Simulation summary

[r2SCAN on HSE06 geometries] w-aluminum nitride, B_Al-Li_Al pair, charge -1, spin 1/2, about C1 symmetry, nucleus: Al with 4 N at 1.87 to 1.95 Å, 1.95 Å from the atom with the most spin (remark: the isotropic part lacks core polarization): ²⁷Al isotropic hyperfine coupling constant = -26.4 MHz, ²⁷Al anisotropic hyperfine constant b (A∥ = a + 2b) = 0.60 MHz
[DD-PBE0 on HSE06 geometries] theta-alumina, N_O-v_O pair, charge 0, spin 1/2, on the O site with 3 Al at a mean 1.83 Å and the O site with 4 Al at a mean 1.93 Å, about Cs symmetry, nucleus: Al with 3 O at 1.75 to 1.78 Å, with the most spin (remark: this charge is never the stable one; the isotropic part lacks core polarization): ²⁷Al isotropic hyperfine coupling constant = 595 MHz, ²⁷Al anisotropic hyperfine constant b (A∥ = a + 2b) = 33.2 MHz